We ran RPBE on O at a vacancy of Pt near Pt on Si's site in orthorhombic PtSi (space group No. 62) (remark: not checked against measurements; the crystal distorts easily, so it may depend on the cell; may not be converged with the cell's size; may depend on the cell's size) and found that its formation energy relative to that of off-center O on Si's site is -0.67 eV.